Calculated properties

Cs3Y2BiTe6 (C2/m); r2SCAN+rVV10; 5s orbital population per Te atom (occupied states): 1.8; VBM-referenced center of mass of the occupied Te 5s partial DOS: -9.88 eV; 5p orbital population per Te atom (occupied states): 4.8; VBM-referenced center of mass of the occupied Te 5p partial DOS: -1.33 eV
RbNaMoS4 (P2_1/m); r2SCAN+rVV10; 4p orbital population per Rb atom (occupied states): 6.0; VBM-referenced center of mass of the occupied Rb 4p partial DOS: -9.88 eV; 4d orbital population per Mo atom (occupied states): 4.9; 3p orbital population per S atom (occupied states): 4.6; VBM-referenced center of mass of the occupied S 3p partial DOS: -1.77 eV
Zr4In2CN (P-3m1); r²SCAN; 4d orbital population per Zr atom (occupied states): 2.8; DOS-weighted average of E − EF over occupied Zr 4d states: -2.66 eV; 5s orbital population per In atom (occupied states): 1.2; DOS-weighted average of E − EF over occupied In 5s states: -5.50 eV; 5p orbital population per In atom (occupied states): 2.2; DOS-weighted average of E − EF over occupied In 5p states: -2.51 eV
Sc3Ni4Zn4 (Immm); r²SCAN; 3d orbital population per Sc atom (occupied states): 2.0; DOS-weighted average of E − EF over occupied Sc 3d states: -2.13 eV; 3d orbital population per Ni atom (occupied states): 9.0; DOS-weighted average of E − EF over occupied Ni 3d states: -1.91 eV; 3d orbital population per Zn atom (occupied states): 9.9; DOS-weighted average of E − EF over occupied Zn 3d states: -7.39 eV
La3Ag2Ga4 (C2/m); r²SCAN; 5d orbital population per La atom (occupied states): 2.1; DOS-weighted average of E − EF over occupied La 5d states: -2.39 eV; 4f orbital population per La atom (occupied states): 0.2; DOS-weighted average of E − EF over occupied La 4f states: -1.68 eV; 4d orbital population per Ag atom (occupied states): 9.7; DOS-weighted average of E − EF over occupied Ag 4d states: -5.38 eV
PbCdS2 (R-3m); r²SCAN; 6s orbital population per Pb atom (occupied states): 2.0; VBM-referenced center of mass of the occupied Pb 6s partial DOS: -7.28 eV; 6p orbital population per Pb atom (occupied states): 1.5; 4d orbital population per Cd atom (occupied states): 10; VBM-referenced center of mass of the occupied Cd 4d partial DOS: -8.43 eV; 3p orbital population per S atom (occupied states): 4.9
ThSnCl6 (P-31c); r2SCAN+rVV10; 3p orbital population per Cl atom (occupied states): 5.4; VBM-referenced center of mass of the occupied Cl 3p partial DOS: -2.56 eV
YAgGa3 (I4mm); r²SCAN; 4d orbital population per Y atom (occupied states): 2.1; DOS-weighted average of E − EF over occupied Y 4d states: -2.52 eV; 4d orbital population per Ag atom (occupied states): 9.7; DOS-weighted average of E − EF over occupied Ag 4d states: -5.93 eV; 4s orbital population per Ga atom (occupied states): 1.1; DOS-weighted average of E − EF over occupied Ga 4s states: -6.96 eV
CrFe2Ni9 (P4/mmm); r²SCAN; 3d orbital population per Cr atom (occupied states): 5.2; DOS-weighted average of E − EF over occupied Cr 3d states: -1.88 eV; 3d orbital population per Fe atom (occupied states): 6.6; DOS-weighted average of E − EF over occupied Fe 3d states: -3.77 eV; 3d orbital population per Ni atom (occupied states): 8.8; DOS-weighted average of E − EF over occupied Ni 3d states: -2.39 eV
Hf3Ti7Ga3Sb3 (P-62m); r²SCAN; 4p orbital population per Ga atom (occupied states): 2.7; DOS-weighted average of E − EF over occupied Ga 4p states: -2.37 eV; 5s orbital population per Sb atom (occupied states): 1.4; DOS-weighted average of E − EF over occupied Sb 5s states: -10.70 eV; 5p orbital population per Sb atom (occupied states): 3.6; DOS-weighted average of E − EF over occupied Sb 5p states: -4.09 eV
Ag6InF12 (R-3); r²SCAN; 2p orbital population per F atom (occupied states): 5.6; VBM-referenced center of mass of the occupied F 2p partial DOS: -4.02 eV
La2IrAgGa (P2_1/m); r²SCAN; 5d orbital population per La atom (occupied states): 2.1; DOS-weighted average of E − EF over occupied La 5d states: -2.25 eV; 4f orbital population per La atom (occupied states): 0.2; DOS-weighted average of E − EF over occupied La 4f states: -1.91 eV; 5d orbital population per Ir atom (occupied states): 8.0; DOS-weighted average of E − EF over occupied Ir 5d states: -2.69 eV
ScCrBr6 (P-31c); r2SCAN+U+rVV10; 3d orbital population per Sc atom (occupied states): 1.6; 3d orbital population per Cr atom (occupied states): 4.5; VBM-referenced center of mass of the occupied Cr 3d partial DOS: -2.05 eV; 4p orbital population per Br atom (occupied states): 5.4; VBM-referenced center of mass of the occupied Br 4p partial DOS: -1.66 eV
Zn2CoWO6 (R3); r2SCAN+U; 2p orbital population per O atom (occupied states): 5.1; VBM-referenced center of mass of the occupied O 2p partial DOS: -3.36 eV
Y2AgTe (Cmcm); r2SCAN+rVV10; 5p orbital population per Te atom (occupied states): 4.5; DOS-weighted average of E − EF over occupied Te 5p states: -4.15 eV
MnRuPdGa (F-43m); r²SCAN; 4s orbital population per Ga atom (occupied states): 1.2; DOS-weighted average of E − EF over occupied Ga 4s states: -7.27 eV; 4p orbital population per Ga atom (occupied states): 2.3; DOS-weighted average of E − EF over occupied Ga 4p states: -3.84 eV
C11H10ClCuN3O2 (P-1); r2SCAN+rVV10; 3d orbital population per Cu atom (occupied states): 9.3; VBM-referenced center of mass of the occupied Cu 3d partial DOS: -2.35 eV; 2p orbital population per C atom (occupied states): 2.6; VBM-referenced center of mass of the occupied C 2p partial DOS: -5.36 eV; 2p orbital population per O atom (occupied states): 4.7; VBM-referenced center of mass of the occupied O 2p partial DOS: -4.17 eV
Yb5Pd2 (C2/c); r²SCAN; 5d orbital population per Yb atom (occupied states): 1.5; DOS-weighted average of E − EF over occupied Yb 5d states: -1.94 eV; 4f orbital population per Yb atom (occupied states): 13.8; DOS-weighted average of E − EF over occupied Yb 4f states: -0.29 eV; 4d orbital population per Pd atom (occupied states): 9.3; DOS-weighted average of E − EF over occupied Pd 4d states: -3.49 eV
KGe5Br11 (C2/m); r2SCAN+rVV10; 3p orbital population per K atom (occupied states): 6.0; VBM-referenced center of mass of the occupied K 3p partial DOS: -13.25 eV; 4s orbital population per Ge atom (occupied states): 2.0; VBM-referenced center of mass of the occupied Ge 4s partial DOS: -6.33 eV; 4p orbital population per Ge atom (occupied states): 1.6; 4p orbital population per Br atom (occupied states): 5.3
Pd3Pt3In (P6_3/m); r²SCAN; 4d orbital population per Pd atom (occupied states): 9.3; DOS-weighted average of E − EF over occupied Pd 4d states: -2.54 eV; 5d orbital population per Pt atom (occupied states): 9.0; DOS-weighted average of E − EF over occupied Pt 5d states: -2.86 eV; 5s orbital population per In atom (occupied states): 1.1; DOS-weighted average of E − EF over occupied In 5s states: -6.82 eV
Mg4P6ON12 (I-43m); r²SCAN; 3p orbital population per P atom (occupied states): 1.4; VBM-referenced center of mass of the occupied P 3p partial DOS: -6.50 eV; 2p orbital population per O atom (occupied states): 5.5; VBM-referenced center of mass of the occupied O 2p partial DOS: -2.59 eV; 2p orbital population per N atom (occupied states): 4.5; VBM-referenced center of mass of the occupied N 2p partial DOS: -3.23 eV
Zr8ZnSn2 (C2/m); r²SCAN; 5p orbital population per Sn atom (occupied states): 3.0; DOS-weighted average of E − EF over occupied Sn 5p states: -2.86 eV
LaRh3Bi2 (P2_1/m); r²SCAN; 6s orbital population per Bi atom (occupied states): 1.7; DOS-weighted average of E − EF over occupied Bi 6s states: -11.44 eV; 6p orbital population per Bi atom (occupied states): 3.2; DOS-weighted average of E − EF over occupied Bi 6p states: -3.51 eV
C14H13N3O6 (P2_1); r2SCAN+rVV10; 2p orbital population per C atom (occupied states): 2.7; VBM-referenced center of mass of the occupied C 2p partial DOS: -4.53 eV; 1s orbital population per H atom (occupied states): 0.6; VBM-referenced center of mass of the occupied H 1s partial DOS: -5.69 eV; 2p orbital population per O atom (occupied states): 4.5; VBM-referenced center of mass of the occupied O 2p partial DOS: -3.25 eV
Ba2AsS3Cl (Pnma); r2SCAN+rVV10; 5p orbital population per Ba atom (occupied states): 6.0; VBM-referenced center of mass of the occupied Ba 5p partial DOS: -12.14 eV; 4s orbital population per As atom (occupied states): 1.7; VBM-referenced center of mass of the occupied As 4s partial DOS: -10.51 eV; 4p orbital population per As atom (occupied states): 2.9; 3p orbital population per S atom (occupied states): 4.9
Sr2LaSnSe5 (Cmc2_1); r2SCAN+rVV10; 5d orbital population per La atom (occupied states): 1.8; 4f orbital population per La atom (occupied states): 0.2; DOS-weighted average of E − EF over occupied La 4f states: -2.42 eV; 5s orbital population per Sn atom (occupied states): 1.6; DOS-weighted average of E − EF over occupied Sn 5s states: -7.18 eV; 5p orbital population per Sn atom (occupied states): 2.0
BaFe3Ge2 (P6_3/mmc); r²SCAN; 4p orbital population per Ge atom (occupied states): 3.5; DOS-weighted average of E − EF over occupied Ge 4p states: -2.99 eV
La2IrPdSi4 (Amm2); r²SCAN; 4d orbital population per Pd atom (occupied states): 9.2; DOS-weighted average of E − EF over occupied Pd 4d states: -4.16 eV; 3p orbital population per Si atom (occupied states): 2.8; DOS-weighted average of E − EF over occupied Si 3p states: -3.34 eV
Rb2TiW3O12 (C2); r²SCAN; 4p orbital population per Rb atom (occupied states): 6.0; VBM-referenced center of mass of the occupied Rb 4p partial DOS: -8.89 eV; 3d orbital population per Ti atom (occupied states): 1.9; VBM-referenced center of mass of the occupied Ti 3d partial DOS: -2.85 eV; 5d orbital population per W atom (occupied states): 3.1; VBM-referenced center of mass of the occupied W 5d partial DOS: -4.10 eV
La6Mg5Sn (Cmmm); r²SCAN; 5p orbital population per Sn atom (occupied states): 3.0; DOS-weighted average of E − EF over occupied Sn 5p states: -1.80 eV
AgGa5Al2 (P1); r²SCAN; 4d orbital population per Ag atom (occupied states): 9.7; DOS-weighted average of E − EF over occupied Ag 4d states: -5.57 eV; 4s orbital population per Ga atom (occupied states): 1.2; DOS-weighted average of E − EF over occupied Ga 4s states: -5.87 eV; 4p orbital population per Ga atom (occupied states): 2.0; DOS-weighted average of E − EF over occupied Ga 4p states: -4.06 eV
Eu3SbO7 (Cmcm); r²SCAN; 5d orbital population per Eu atom (occupied states): 1.1; VBM-referenced center of mass of the occupied Eu 5d partial DOS: -3.18 eV; 4f orbital population per Eu atom (occupied states): 6.2; VBM-referenced center of mass of the occupied Eu 4f partial DOS: -1.21 eV; 5s orbital population per Sb atom (occupied states): 0.7; VBM-referenced center of mass of the occupied Sb 5s partial DOS: -8.50 eV